Compound & Case & Theory & Remark & Result \\
\hline
methylated a-SiO$_2$ representing SiOCH, with surface densities of 2.8 nm⁻² for Si-CH$_3$ and 1.4 nm⁻² for OH & dicarbonyl(cyclopentadienyl)(ethyl)ruthenium adsorbed, 1.45 nm² cell & transition-state theory on optB88-vdW//r2SCAN+rVV10 & not checked against measurements; one patch of a glass that a learned potential made; the slab may have a lower form & molecular desorption activation energy from the local Arrhenius slope at 250 °C 0.87 eV; log10 of the rate coefficient for molecular desorption in s⁻¹ at 150 °C 8.0; log10 of the rate coefficient for molecular desorption in s⁻¹ at 250 °C 10.0; log10 of the rate coefficient for molecular desorption in s⁻¹ at 350 °C 11.3; log10 of the rate coefficient for molecular desorption in s⁻¹ at 450 °C 12.2 \\
amorphous Si3N4 with 4.3 NH2 and 4.3 NH per nm² & HfCl4 adsorbed on a full inhibitor layer of 2,2,6,6-tetramethyl-3,5-heptanedione (enol) (bound by Hthd + NH2* → C11H19O2* + NH3; 1.7 per nm²), less one molecule per cell,, 1.16 nm² cell & transition-state theory on optB88-vdW//r2SCAN+rVV10 & not checked against measurements; one patch of a glass that a learned potential made; the reference layer relaxed to a lower form; the slab has a lower form; with estimated vibrations & molecular desorption activation energy from the local Arrhenius slope at 250 °C 1.98 eV; log10 of the rate coefficient for molecular desorption in s⁻¹ at 150 °C -5.6; log10 of the rate coefficient for molecular desorption in s⁻¹ at 250 °C -1.1; log10 of the rate coefficient for molecular desorption in s⁻¹ at 350 °C 2.0 \\